Neutral V_Se (next to 1 Mn and 2 Pt) in a sheet of MnPt₂Se₆ (calculated in a cell of 27 atoms) was studied in HSE06 hybrid DFT (remark: doubtful), where its calculated HOMO-LUMO energy gap ΔE_HL equals 0.411 eV and its net spin magnetisation per cell equals 9 μB.
The (110) surface of Be2SeTe (I-42d) (5.7 Å film) was studied in HSE03, where its ionization potential equals 6.12 eV.
A film, in (100) orientation, of CaPd₄In₂ (thickness ≈ 8 Å, indices referred to the ordered cell) was studied in HISS, where its calculated electronic band gap equals 0.00 eV.
Within HISS, the (010) surface of InGaSb2 (Pmc21) (7.7 Å film) is found to have a calculated electronic band gap of 1.17 eV. In the lab, bulk Ga0.5In0.5Sb (alloy, F-43m) shows a band gap of 0.43 eV.